Q: What does DFT (LDA) give for Sb substituting for Sn (next to 4 Ge) in Sn2Ge9Si (Cm) (1 in 4)?
A: The calculated gap between filled and empty levels is 0.000 eV.